Computed values

Hf4CuGa3 (Pmm2) by DFT (r2SCAN) -> interband ε2 (3 eV) 9.2, interband ε2 (5 eV) 9.5
Sr$_{2}$Rh$_{3}$IrSn$_{4}$ (P$\bar{4}$m2) by DFT (r2SCAN) -> interband ε2 (3 eV) 7.4, interband ε2 (5 eV) 5.7
YRuRhSi$_{2}$ (I$\bar{4}$m2) by DFT (r2SCAN) -> interband ε2 (3 eV) 10, interband ε2 (5 eV) 8.2
TiTaPt2 (P4/mmm) by DFT (r2SCAN) -> interband ε2 (0.5 eV) 31, interband ε2 (0.75 eV) 21, interband ε2 (1 eV) 25, interband ε2 (1.25 eV) 36, interband ε2 (1.5 eV) 33, interband ε2 (2 eV) 23
BaPdCu (P$\bar{6}$m2) by DFT (r2SCAN) -> interband ε2 (3 eV) 9.6, interband ε2 (5 eV) 3.8
Ca$_{2}$Ni$_{4}$SnGe$_{3}$ (P$\bar{4}$m2) by DFT (r2SCAN) -> interband ε2 (3 eV) 7.6, interband ε2 (5 eV) 7.1
Zr4PdGa (I422) by DFT (r2SCAN) -> interband ε2 (3 eV) 12, interband ε2 (5 eV) 9.3
LaYCu$_{10}$ (Pmmm) by DFT (r2SCAN) -> interband ε2 (3 eV) 10, interband ε2 (5 eV) 6.7